First-principles data

Rb2MgMnF6 in P4/mmm, neutral Mn interstitial, 30-atom cell
functional: MGGAC
remark: not the ground state
net spin magnetisation per cell: 18.01 μ_B
maximum local spin moment: 4.636 μ_B

AlPSSe3 in P1, I substituting for S, 1 in 8
functional: WC
net spin magnetisation per cell: 1 μ_B
maximum local spin moment: 0.170 μ_B

BSiPN4 in #146, neutral V_B defect, 56-atom supercell
functional: r²SCAN
net spin magnetisation per cell: 3 μ_B
maximum local spin moment: 0.471 μ_B

Rb2MoO2S2 in #15, vanadium at the molybdenum position, 1 out of 4
functional: r2SCAN+D3(BJ)
net spin magnetisation per cell: 1 μ_B
maximum local spin moment: 0.334 μ_B

rhombohedral BiFeO3 in #161, Te_Bi defect, 1 out of 6
functional: r2SCAN+rVV10
remark: doubtful
net spin magnetisation per cell: 0.440 μ_B
maximum local spin moment: 3.870 μ_B

tetragonal PbTiO3 in #99, Cu_Ti defect, 1 out of 8
functional: r²SCAN
remark: doubtful: the moment doesn't fit the electron count, so bands are partly filled on this k-mesh
net spin magnetisation per cell: 2.852 μ_B
maximum local spin moment: 0.985 μ_B

L12-ordered CoPt3, Be_Co defect, 1 out of 8
functional: AM05
remark: doubtful
net spin magnetisation per cell: 19.56 μ_B

BiTe in P-3m1, Sr substituting for Bi (site 3 of 3), 1 in 18
functional: LDA
remark: doubtful: a missing or small moment may come from starting with too little spin, or none
net spin magnetisation per cell: 0.000 μ_B
maximum local spin moment: 0.000 μ_B